crystal & case & theory & new In-F bond length in the product [Å] & new O-H bond length in the product [Å] \\
\hline
fluorinated C-type (bixbyite) In2O3(111) with 3.4 μ-F per nm² & etch step *InF + *O + HF(g) + HF(g) → *InF-F + *O-H + HF(g) (HF splitting its H-F bond over InF and O, with a second HF as the proton's relay), at a site with one In that starts bonded to O at 2.15, O at 2.16, O at 2.20, O at 2.25, O at 2.27 and F at 2.28 Å, 1.78 nm² cell & r2SCAN+rVV10 & 2.04 & 1.00 \\